When the band of the Si-O stretch of OH bonded to Hf and Si (mixed with the motion of the slab's own bonds; one mode per cell) at the reacting site after the step O-H* + HfCl4 → O-HfCl3* + HCl on Q³ α-cristobalite SiO2(101) surface (4.9 SiOH nm⁻²) (slab model with a cell area of 1.6 nm²) is calculated with rev-vdW-DF2 (remark: such values missed their lab check in r2SCAN+rVV10; the product may have lower forms; less sure, as it couples to atoms that were held), the harmonic wavenumber is 799 cm-1.
We ran r2SCAN on H trapped at a vacancy of Ti in TiAlN2 in I41/amd (H next to 1 N, one Al atom moved from its own site to a site of Ti) (remark: not checked against measurements; the lone vacancy reconstructs, with one Al atom moved from its own site to a site of Ti) and found that its binding energy of interstitial hydrogen to the vacancy excluding ZPE (positive for attraction) is 2.10 eV and its ZPE-corrected binding energy of interstitial hydrogen to the vacancy (positive for attraction) is 2.07 eV.
When the gas-phase ion-pair formation e⁻ + SbFCl → SbF⁺ + Cl⁻ + e⁻ is calculated with r2SCAN-D4//ωB97X-D3(BJ) (remark: not checked against measurements), the 0 K thermochemical threshold energy is 8.56 eV.
When the reaction Mo(HN(CH3)2)(N(CH3)2)2N* → Mo(N(CH3)2)2N* + HN(CH3)2* on Mo/N-terminated β-Mo2N(001) is calculated with harmonic transition-state theory on RPBE//rev-vdW-DF2 (remark: only an estimate, as no saddle converged), the log10 of the forward rate coefficient in s⁻¹ at 200 °C is 3.8, the log10 of the forward rate coefficient in s⁻¹ at 300 °C is 5.7, the log10 of the forward rate coefficient in s⁻¹ at 400 °C is 7.0 and the log10(k_rev/s⁻¹) at 300 °C, per site at unit coverages is 2.3.